Simulation summary

## baddeleyite-type HfO2, strontium-on-hafnium substitution adjacent to a sulfur-on-oxygen substitution (Sr(Hf)–S(O)), charge +1, spin 1/2, on the O site with 3 Hf at a mean 2.08 Å, about C1 symmetry, nucleus: Sr with 6 O at 2.25 to 2.51 Å and 1 S at 2.74 Å, part of the defect, 2.74 Å from the atom with the most spin
HSE06 results
remark: this charge is never the stable one
electric quadrupole coupling constant of strontium-87: 77.9 MHz
EFG asymmetry parameter η: 0.73
integrated spin magnetization in the atom's Voronoi volume: 0.020 electrons
p contribution to the site's PAW-sphere spin magnetisation: 0.003 electrons
d contribution to the site's PAW-sphere spin magnetisation: 0.012 electrons
f-projected spin magnetization within the atom's PAW sphere: 0.002 electrons

## tetragonal SrTiO3, cobalt-on-titanium substitution (Co(Ti)), charge +1, spin 1, about C1 symmetry, nucleus: Sr with 12 O at 2.66 to 2.87 Å, 3.33 Å from the atom with the most spin, mean of 3 alike
HSE06 results
remark: a lower, rearranged state exists; some of the distortion may be the host's own
electric quadrupole coupling constant of strontium-87: 5.44 MHz
EFG asymmetry parameter η: 0.72
integrated spin magnetization in the atom's Voronoi volume: 0.002 electrons
s-orbital spin population in the atom's PAW sphere: 0.001 electrons
p contribution to the site's PAW-sphere spin magnetisation: 0.001 electrons
d contribution to the site's PAW-sphere spin magnetisation: 0.001 electrons

## HfZrO4 (space group Pc, monoclinic), strontium-on-hafnium substitution adjacent to a strontium-on-hafnium substitution (Sr(Hf)–Sr(Hf)), polar orthorhombic phase, Hf and Zr in alternate (001) planes, charge -1, spin 1/2, about C1 symmetry, nucleus: Sr with 8 O at 2.22 to 2.70 Å, part of the defect, 2.28 Å from the atom with the most spin
PBEsol on HSE06 geometries results
remark: this charge is never the stable one; the sign means little, as η is near 1
electric quadrupole coupling constant of strontium-87: 47.5 MHz